First-principles data

Sn on In's site next to interstitial O in bixbyite In2O3 (space group Ia-3) (in its lowest form at each charge) was studied in r²SCAN (remark: not checked against measurements), where its lowest eigenvalue of the elastic dipole tensor in charge state -1, with the Fermi level at the VBM (positive for lattice expansion) equals 1.6 eV, its second-largest principal value of the elastic dipole tensor Pij at q = -1 with the Fermi level at the valence band edge (positive sign for expansion) equals 7.4 eV and its elastic dipole tensor, max. principal value (q = -1, EF at VBM, > 0 for expansion) equals 8.5 eV.
the reaction Al(CH3)2Cl2* → Al(CH3)Cl2* + CH3* on Al/Cu-terminated η2-CuAl(001) (axes b < c < a) was studied in rev-vdW-DF2 (remark: this method puts whole depositions too far uphill), where its reaction energy with each species adsorbed separately equals -0.54 eV.
w-Zn0.67Mg0.33O with 4.17% La and 2.08% compensating vacancies on the cation sublattice (stress-free, one quasi-random Zn29Mg16La2O48 cell) was studied in HSE06 (remark: not checked against measurements), where its piezoelectrically stiffened longitudinal sound velocity along the c axis equals 6.42 km/s.
An O atom (bonded to 1 In, 2 Ga and 1 Zn; 3.85 Å from the defect) at interstitial H (charge -1; as a hydroxyl; nearest metals Zn at 2.4 Å, Ga at 2.4 Å, Ga at 2.6 Å, Ga at 2.8 Å and Zn at 3.1 Å) in amorphous In-Ga-Zn oxide (In:Ga:Zn = 1:3:6) was studied in r²SCAN (remark: not checked against measurements; a learned potential made the glass; metals trap two of the electrons, and in HSE06 such forms are almost never as stable as charge +1; without the cell's charged background, about 0.2 eV higher per unit of positive charge; with the core hole its sign may differ), where its initial-state contribution to the O 1s binding energy shift from the average over O atoms in the defect-free film equals 0.64 eV and its ΔEB(O 1s, initial state) with respect to the same site in the defect-free cell equals -0.27 eV.
Al migration by the interstitial mechanism in zinc-blende ZnS (space group F-43m) (path: the lowest for long-range travel, charge +1) was studied in PBEsol (remark: not checked against measurements), where its barrier height for migration equals 0.77 eV.
the reaction Ru(cymene)(chd)* → Ru(cyclo[CH2CHCHCHCHCH])(cymene)* + H* on Ru(10-15) precovered with 5.9 O per nm² (1.69 nm² cell, chd: 1,3-cyclohexadiene, cymene: p-cymene) was studied in rev-vdW-DF2 (remark: this method missed its lab check on clean surfaces' barriers; the layer rearranges into a higher form than its reference, and a lower one may exist; an adsorbate's ring lies on the surface, and has nearly left its metal; an adsorbed state may be short-lived; it may split as it lands; the barrier may be far too high, as the path may not begin at the reactant's lowest pose; the search may have missed a lower arrangement of the layer), where its transition-state energy relative to the adsorbed reactant equals 0.66 eV.
The H interstitial neighboring an In-for-Hf substitution in monoclinic hafnium oxide (net spin 1 μB at charge +1 and 0 μB at charge 0) was studied in HISS (remark: from an extrapolated curve; such values missed their lab check), where its structural relaxation energy of the q = +1 state from the atomic positions of the q = 0 state equals 1.36 eV and its S (q = +1, from the q = 0 geometry) equals 41.
Within r²SCAN, an O atom (bonded to 3 In, 1 Ga and 1 Zn; to 1 In, 1 Ga and 1 Zn without the defect; 2.62 Å from the defect) at an O vacancy with one H 4.2 Å away (charge -1; as H on metal; the missing O was bonded to 2 In and 2 Ga; the metals nearest to the vacant site are In at 1.6 Å, Zn at 1.8 Å, Ga at 1.9 Å, Ga at 3.1 Å and Ga at 3.6 Å) in amorphous In-Ga-Zn oxide (In:Ga:Zn = 2:3:1) (remark: not checked against measurements; a learned potential made the glass; it may ionize in a larger cell; metals trap two of the electrons, and in HSE06 such forms are almost never as stable as charge +1; without the cell's charged background, about 0.2 eV higher per unit of positive charge; with the core hole its sign may differ) is found to have an initial-state contribution to the O 1s binding energy shift from the average over O atoms in the defect-free film of -0.71 eV and a ΔEB(O 1s, initial state) with respect to the same site in the defect-free cell of 0.02 eV.
The reaction Zr(NMe2)3* + F* + HNMe2(g) → Zr(NMe2)4* + HF(g) at a top Zr atom (originally bonded to 6 F) on ZrF4 (amorphous) (1.39 nm² cell) was studied in r2SCAN+rVV10 (remark: not checked against measurements; a state may be metastable; one site of one small amorphous model), where its ligand uptake energy (negative = exothermic) equals 2.29 eV.
Within rev-vdW-DF2, interstitial O in the subsurface of Co/Si-terminated CoSi(100) (the most weakly bound atom of an adsorbed layer of 10.3 O atoms/nm² (8 per cell), with the others left on the surface, most stable site up to 2.15 Å deep) (remark: this method missed its lab check on pure metals; reference state: metastable, as a structure with a displaced host atom lies lower) is found to have an E − E(O on surface) of 1.22 eV.
Within r2SCAN+rVV10, a loss peak (mostly the O-H stretch of OH bonded to Ga) in the infrared difference spectrum (after less before, reacting groups only, field normal to the surface, 20 cm-1 line width) of the step O-H* + O-Si(SiCl3)Cl2* → (O)2Si(SiCl3)Cl* + HCl (earlier: Si2Cl6 binds at O-H and loses Cl as HCl; SiCl3 = trichlorosilyl) on amorphous InGaZnO4 surface carrying 6.9 × 10¹⁴ OH/cm² (1.2 nm² cell) (remark: such values missed their lab check in r2SCAN+rVV10; one small patch, and a learned potential made the glass; the product may have lower forms) is found to have a vibrational frequency in the harmonic approximation of 3793 cm^-1.
Rh(acac)(CO)2_ad → Rh(CH3C(O)CHC(CH2)O)(CO)2_ad + H_ad on rhodium (211) bearing 11.2 preadsorbed B per nm² (1.78 nm² cell, acac: acetylacetonate) was studied in rev-vdW-DF2 (remark: this method missed its lab check on clean surfaces' barriers; the surface itself rearranges), where its transition-state energy relative to the adsorbed reactant equals 0.50 eV.
The etch step (*Ge)2(*GeH)Si(OH) + H2O(g) + H2O(g) → (*Ge)2Si(OH)2 + *GeH2 + H2O(g) (H2O breaking the Si-Ge dimer bond, with a second H2O as the proton's relay) on Si0.5Ge0.5(100) with coadsorbed OH (on every dimer Si) and H (on every dimer Ge) in an alternating-side pattern along the row (at the Si that starts bonded to O at 1.66, Ge at 2.39, Ge at 2.39 and Ge at 2.46 Å, whose 2.46 Å bond breaks, 1.22 nm² cell) was studied in r2SCAN+rVV10 (remark: one random arrangement of the alloy), where its Si-O distance at the transition state (a bond that the reaction forms) equals 1.72 Å, its O-H distance at the transition state (a bond that the reaction forms) equals 1.07 Å, its Ge-H distance at the transition state (a bond that the reaction forms) equals 2.34 Å, its O-H bond length at the saddle point, shorter of two broken bonds equals 0.99 Å, its O-H bond length at the saddle point, longer of two broken bonds equals 1.41 Å and its scissile Si–Ge bond length in the transition structure equals 3.47 Å.
Within CCSD(T) with measured sublimation enthalpies, the reaction 3 MoO2Br2(g) + 4 N2H4(g) → Mo(s) + 2 MoOBr3(g) + 4 H2(g) + 4 N2(g) + 4 H2O(g) is found to have an enthalpy change of the reaction at 298 K of -4.76 eV.
Within HSE06, a La vacancy defect neighboring a F-for-O substitution in rhombohedral perovskite lanthanum aluminate (in its lowest form at each charge) (remark: rough, as the host's stress is far from linear; not checked against measurements) is found to have a ∂(ε(-1/-2) − E_VBM)/∂P of 0 meV/GPa and a ∂(E_CBM − ε(-1/-2))/∂P of -9 meV/GPa.
the aqueous conversion of [Bi(HSO4)(H2O)7]²⁺ (dodecahedral, singlet, ligand bound by 1 sulfuryl O, protonated at sulfuryl O) to [Bi(HSO4)(H2O)6]²⁺ (square antiprismatic, singlet, ligand bound by 2 sulfuryl O, protonated at sulfuryl O) (balanced by liquid water; ligand, in any protonation state: sulfate) was studied in PBE0-D3(BJ)/SMD//B3LYP-D4 with no outer waters (remark: not checked against measurements), where its standard Gibbs free energy change at 25 °C equals 8.0 kJ/mol.
Within r2SCAN on HSE06 geometries, a Mg-for-Zr substitution neighboring a Cl-for-O substitution in monoclinic zirconia (space group P21/c) (charge 0, spin 1/2, on the O site with 3 Zr at a mean 2.09 Å, about C1 symmetry, nucleus: O with 2 Zr at 2.14 to 2.15 Å and 1 Mg at 2.33 Å, with the most spin) (remark: this charge is never the stable one) is found to have an eQV_zz/h at the ¹⁷O nucleus of -12.2 MHz and a net spin within the atom's Voronoi cell of 0.705 electrons.
the reaction OH* → H* + O* on Al/Rh-terminated RhAl(110) precovered with 5.9 Al(CH3) per nm² (1.01 nm² cell) was studied in rev-vdW-DF2 (remark: this method missed its lab check on clean surfaces' barriers; the layer rearranges into a higher form than its reference, and a lower one may exist; only an estimate, as no saddle converged), where its transition-state destabilisation relative to the clean surface, both energies referenced to the gas (positive = less stable) equals 0.85 eV.
The reaction N-TiCl3* + NH3 + NH3 → N-TiCl2(NH2)* + NH3·HCl (co-reactant's ligand exchange; following N-H* + TiCl4 → N-TiCl3* + HCl; the grafted Ti is bonded to one N and two NH of the surface) on TiN(111), with a full layer of NH in the places of the next N (0.93 nm² cell) was studied in r2SCAN+rVV10 (remark: not checked against measurements), where its co-adsorption energy of both molecules before reaction, negative if bound equals -1.32 eV and its energy of reaction from isolated reactants to adsorbed products, before any product desorbs equals -0.63 eV.
Within HSE06+D3(BJ), W replacing Hf near the interface of amorphous HfO2 on a single WSe2 layer (3.4 Å into the amorphous HfO2 from interface 1, at a site bonded to 6 O) (remark: one site in one model) is found to have a total spin magnetization in charge state +1 of 1 μB, a W–O bond length, the shortest bond of the W atom, in charge state +1 of 1.885 Å, an intrinsic atomic orbital (IAO) partial charge of W in charge state +1 of 1.80 e and a Hirshfeld spin on the main spin-bearing atom, W, q = +1 of 0.75 μB.
perovskite SrTiO3 with 1 Pb for Sr in 8 formula units (stress-free, space group R3, pseudocubic axes a ≤ b ≤ c) was studied in LDA (remark: the same calculation in r2SCAN+rVV10 missed its lab check; the cell is polar, so this may be a frozen ferroelectric's response; omits the quantum motion that keeps real SrTiO3 non-polar), where its polar soft-mode frequency ωSM along a equals 30 cm^-1, its frequency of the b-polarised soft phonon equals 30 cm^-1, its soft-mode frequency along the c axis equals 30 cm^-1, its soft-mode share of the a-axis lattice permittivity equals 0.10, its fractional soft-mode contribution to ε_ion along b equals 0.10 and its proportion of the ionic dielectric response along c arising from the soft phonon equals 0.10.
A Mg-for-Si substitution neighboring a B-for-Si substitution in 4H-silicon carbide (4H polytype, charge -2, spin 1/2, on the quasi-cubic site of Si and the quasi-cubic site of Si, about C1 symmetry, nucleus: Si with 4 C at 1.87 to 1.90 Å, 1.87 Å from the atom with the most spin) was studied in HSE06 (remark: the isotropic part lacks core polarization), where its eigenvalue of A(²⁹Si) closest to zero equals 31.4 MHz, its middle principal silicon-29 HFC value by magnitude equals 32.3 MHz and its largest-magnitude principal component of A(²⁹Si) equals 34.2 MHz.
A C atom (bonded to H and 2 C; one of 3 alike) of intact adsorbed pyridine on non-crystalline Al2O3 carrying 7.2 OH per nm² of surface (coverage 0.90 per nm²) was studied in PBEsol ΔSCF on r2SCAN+rVV10 geometries (remark: not checked against measurements; one small patch, and a learned potential made the glass; the surface is metastable, as it has a lower form), where its C 1s core-level shift with respect to C with H and 2 C neighbors in free pyridine, mean over 3 such atoms equals 0.13 eV.
The etch step (*N)2(*NH)SiF + HF(g) → (*N)2SiF2···*NH2 (HF adding across the Si-N back bond (to *NH)) on amorphous Si3N4 with F and NH surface densities of 4.3 and 4.3 nm⁻², respectively (at the Si that starts bonded to F at 1.59, N at 1.69, N at 1.80 and N at 1.84 Å, 1.16 nm² cell) was studied in r2SCAN+rVV10 (remark: one patch of a glass that a learned potential made; one site of one small amorphous model; the surface is metastable, as it has a lower form), where its charge q on the reacting N at the TS geometry by Hirshfeld partitioning equals -0.26 e, its charge q on the reacting F at the TS geometry by Hirshfeld partitioning equals -0.20 e and its charge q on the reacting H at the TS geometry by Hirshfeld partitioning equals 0.12 e.
Within r2SCAN with semicore states, an O atom (bonded to 4 Zn at 1.95 to 2.01 Å) in amorphous multicomponent oxide with In, Ga and Zn cations in a mole ratio of 1:1:4 (defect-free, quenched sample 5) (remark: such values missed their lab check; a learned potential made the glass) is found to have an oxygen-17 quadrupolar coupling C_Q of -1.69 MHz.
an extra Ta atom in amorphous TiB2 (relaxed from the largest voids, mean over sites) was studied in r²SCAN (remark: this method missed its lab check; a learned potential made the glass; the glass settled further at some sites; single hops understate the barrier to diffusion), where its migration barrier of the lowest-energy single hop, relative to its starting site equals 3.49 eV and its insertion energy at the transition state of the easiest hop, with respect to bulk Ta equals 2.33 eV.
Within r²SCAN, Ar diffusing interstitially in tetragonal Al3Ru2 (space group I4/mmm) (remark: not checked against measurements; the small cell strains the interstitial, raising its energy; the small cell strains the saddle, raising its energy; a lower path may have been missed) is found to have a migration barrier for 3D diffusion without ZPE correction of 2.01 eV and an Em (3D diffusion, with ZPE) of 2.00 eV.
Within LAK on r2SCAN geometries, an O atom (bonded to 3 In and 1 Zn; 3.04 Å from the defect) at interstitial H (charge -1; as a hydroxyl; nearest metals Zn at 2.3 Å, In at 2.5 Å, Zn at 2.5 Å, In at 2.7 Å and In at 3.0 Å) in amorphous multicomponent oxide with In, Ga and Zn cations in a mole ratio of 3:1:1 (remark: such values missed their lab check; a learned potential made the glass; metals trap two of the electrons, and in HSE06 such forms are almost never as stable as charge +1) is found to have an oxygen-17 quadrupolar coupling C_Q of 1.23 MHz.
a Ge dangling bond (backed by two Ge and one Si) near the interface of SiO2 on relaxed Si0.25Ge0.75(001) (0.5 Å into the Si0.25Ge0.75 from interface 2, total charge 0, reaction: Ge• + HF → Ge-F + H) was studied in RPBE (remark: one path at one site in one model; not checked against measurements), where its ΔE = E_final − E_initial equals 1.63 eV.
a Si vacancy near the SiO2/4H-SiC(1-100) interface (1.9 Å into the 4H-SiC from interface 1, at a site bonded to 4 C) was studied in HSE06 (remark: one site in one model; a metastable level; the defect moves or rebonds away from this site; a broken-symmetry spin state; this method missed its lab check; includes rebonding), where its vertical 0-to--1 level measured from the valence band maximum of 4H-SiC equals 3.19 eV, its reorganization energy in the final charge state, q = 0 → -1 equals 0.55 eV, its vertical -1-to-0 level measured from the valence band maximum of 4H-SiC equals 1.18 eV, its reorganization energy in the final charge state, q = -1 → 0 equals 1.46 eV and its configuration-coordinate difference ΔQ between the 0 and -1 charge states equals 10.4 amu^½ Å.
A S-for-O substitution neighboring a Na-for-Zn substitution in wurtzite zinc oxide (space group P63mc) (charge +1, atom: O with 1 S at 1.73 Å, 2 Zn at 2.06 to 2.08 Å and 1 Na at 2.19 Å, 1.6 Å from the defect) was studied in r2SCAN ΔSCF (remark: such values missed their lab check), where its O 1s core-level binding energy shift from the defect-free crystal equals 1.53 eV, its initial-state contribution to the O 1s core-level shift relative to the perfect crystal equals 1.52 eV and its ΔEB(O 1s) due to final-state effects (vs. the pristine host) equals 0.01 eV.
A gain peak (mostly the antisymmetric C-H stretch of CH3 bonded to N; the 2nd highest in wavenumber of 3 such) in the infrared difference spectrum (after less before, reacting groups only, field normal to the surface, 20 cm-1 line width) of the step Hf(NMe2)4 → Hf(NMe2)3* + NMe2* on adsorbate-free GaN(10-10) (1.0 nm² cell) was studied in r2SCAN+rVV10 (remark: not checked against measurements; the product may have lower forms), where its height-matched single-line IR intensity gained per simulation cell equals 14 km/mol.